When an O atom (bonded to 1 Ga and 2 Zn at 1.81 to 1.91 Å) in In-Ga-Zn oxide (amorphous, 2:1:1 metal atomic ratio) (defect-free, quenched sample 7) is calculated with HSE06 on r²SCAN geometries (remark: such values missed their lab check; a learned potential made the glass), the ¹⁷O quadrupolar coupling constant C_Q is 4.89 MHz. We ran r²SCAN+rVV10 on the reaction O-H* + Mo(NMe2)4 → O-Mo(NMe2)3* + HNMe2 (Mo(NMe2)4 = tetrakis(dimethylamido)molybdenum) at a full inhibitor layer of bis(dimethylamino)dimethylsilane (bound by SiMe2(NMe2)2 + H* → SiC4H12N* + C2H7N; 1.8 per nm²), less one molecule per cell, on amorphous Al2O3 with 7.2×10¹⁴ OH/cm² (1.11 nm² cell) (remark: not checked against measurements; its electronic state is in doubt; one patch of a glass that a learned potential made; the slab has a lower form) and found that its E(separated products) − E(separated reactants) is -0.61 eV.